Computed values

Compound, Symmetry, Functional, Electronic density of states near the Fermi level (within about 0.2 eV) [states/eV per atom]
In4N3As, Pm, v2-sregTM, 0.091